DFT results

compound; space group; case; theory; remark; result
(110) Bi4Y5Te surface; I4/m, tetragonal; 13.9 Å film; r²SCAN; -; "average nearest-neighbor distance 3.040 Å; slab thickness between the outermost nuclei 13.00 Å; minimum nearest-neighbour distance 2.943 Å"
ordered ZnCl1.5Br0.5; Pmm2, orthorhombic; -; LDA (VWN); -; "calculated widest band gap in the vicinity of the Fermi level 2.666 eV; calculated HOMO-LUMO energy gap ΔE_HL 2.666 eV"
Pt8Ag; P-31m; (0001) surface, 20.4 Å film; r²SCAN; -; WF 5.7 eV
(001) AlTa2 surface; I4_1/amd, tetragonal; 19.4 Å film; PBEsol; -; WF 4.6 eV
Ru3FeY2As2P2; C2, monoclinic; -; HSE06; -; average volume per atom 16 A^3/atom
TiNbCN; P-6m2; neutral N vacancy (next to 5 Ti), 36-atom cell, from the pure elements; MACE-MPA-0 (machine-learned potential); -; formation enthalpy 3.5 eV
(001) V3Ti surface; P4/nmm, tetragonal; 12.5 Å film; BEEF-vdW; -; DOS near E_F (about ±0.2 eV) 1.675 states/eV per atom
ordered InP0.375Sb0.625; R3m, rhombohedral; V(P)^0 defect (site 3 of 3), 48-atom cell; r²SCAN; -; "mean radial shift ⟨Δr⟩ of the defect's first neighbours (negative if inward) -0.173 Å; displacement d_max of the most displaced host atom 0.590 Å"
Pt4Ti4Ge3Si; Cm, monoclinic; Pt(Ge)^0 defect (site 1 of 3), 36-atom cell; r2SCAN+D3(BJ)-ATM; doubtful; net μ_spin per cell 2 Bohr magnetons
Cd3ZnHg2O6; C2/m; -; PBEsol; -; "Voigt–Reuss–Hill shear modulus 20.37 GPa; Hill-averaged Young's modulus 54.55 GPa; maximum zone-centre phonon frequency ω_max of the modelled cell 625.9 cm-1; Poisson's ratio (Hill) 0.339; polycrystalline longitudinal sound velocity 3.092 km/s; aggregate shear-wave velocity V_S 1.526 km/s"
MoMnAs; F-43m; (110) surface, 11.9 Å film; LDA; -; WF 4.5 eV
(111) ordered W0.5Mo0.5 surface; Fd-3m, cubic; 14.5 Å film; r²SCAN; -; DOS near E_F (about ±0.2 eV) 0.457 states/eV per atom